Compound; Space group; Case; Theory; Remark; DOS within ~0.2 eV of E_F [states/eV per atom]
YRuSn3; #107; (100) slab, 9.3 Å film; HSE06; doubtful: the cells may differ in a second way, such as a distortion that only some of them made, so their differences needn't come from the stated change; 0.317